HSE06 run on Ga₂IrCr in Fm3̄m, (110) surface, film thickness 6.4 Å finished: net magnetic moment = 0.97 μB per atom